Computed values

According to SevenNet-l3i5 (machine-learned potential), LiLa$_{2}$RuO$_{6}$ (lithium lanthanum ruthenium oxide) in C2/m, #12 ((001)-plane biaxial strain: -3.6%) has an energy relative to the unstrained cell of 19.15 meV/atom and a mean in-plane stress, positive in tension of -7.099 GPa. According to r2SCAN meta-GGA, SrBi$_{2}$SnO$_{6}$ (strontium bismuth tin oxide) in R3, #146 ((10$\bar{1}$0) plane strained biaxially by -2.4%, remaining dimensions unchanged) has an energy relative to the unstrained cell of 11.51 meV/atom and a mean in-plane stress, positive in tension of -4.908 GPa. At the rev-vdW-DF2 level, SnHf$_{2}$SSe$_{5}$ in P3m1, #156 ((0001)-plane biaxial strain: -1%) shows an energy relative to the unstrained cell of 2.279 meV/atom and a mean in-plane stress, positive in tension of -1.429 GPa. According to PET-MAD-S 1.6 (machine-learned potential), the La-Li-Cu-Ni compound LaLiCu$_{2}$Ni$_{2}$ in P$\bar{3}$m1, #164 ((10$\bar{1}$0)-plane biaxial strain: -1%) has an energy relative to the unstrained cell of 1.039 meV/atom and a mean in-plane stress, positive in tension of -0.968 GPa. According to PET-OMat-S (machine-learned potential), SrCu$_{2}$Se$_{4}$ (strontium copper selenide) in I4$_{1}$/a, #88 ((001)-plane biaxial strain: +2.4%) has an energy relative to the unstrained cell of 7.667 meV/atom and a mean in-plane stress, positive in tension of 1.981 GPa. According to DFT (PBEsol), ordered Hg$_{0.8}$Zn$_{0.2}$Se$_{0.2}$Te$_{0.8}$ in R3m, #160 (uniaxial [0001] strain of +1%) has an energy relative to the unstrained cell of 0.583 meV/atom and a uniaxial stress, positive in tension of 0.591 GPa. At the MEAM (force field) level, L12 FePd3 in Pm-3m (-2.4% uniaxial strain along [110]) shows an energy relative to the unstrained cell of 4.112 meV/atom and a uniaxial stress, positive in tension of -4.068 GPa. According to PET-MAD-S 1.6 (machine-learned potential), ordered Ba$_{3}$Mo$_{0.5}$W$_{0.5}$O$_{6}$ in R$\bar{3}$, #148 ((10$\bar{1}$0)-plane biaxial strain: +2%) has an energy relative to the unstrained cell of 5.743 meV/atom and a mean in-plane stress, positive in tension of 2.493 GPa.